compound & case & method & remark & lowest-energy charge state over the entire Si₀.₅Ge₀.₅ bandgap [e] \\
\hline
Si vacancy with added 4 H near the interface of pseudomorphic Si0.5Ge0.5 on Si(001) & 3.4 Å on the silicon side of interface no. 1 & HISS & one site in one model; shallow levels aren't counted & 0.00 \\
a Ge dangling bond (backed by two Si and one Ge) with added Cl near the interface of SiO2 on relaxed Si0.5Ge0.5(001) & 0.5 Å into the Si0.5Ge0.5 from interface 2 & HISS & one site in one model; shallow levels aren't counted; a lower structure may be missing & 0.00 \\
a Si dangling bond (backed by two Si and one Ge) with added OH near the interface of HfO2/SiO2 on Si0.5Ge0.5(001) strained to Si & 0.6 Å into the Si0.5Ge0.5 from interface 1, the upper (001) face of Si0.5Ge0.5 against SiO2 & HISS & one site in one model; shallow levels aren't counted; a lower structure may be missing; its depth differs with its charge & 0.00 \\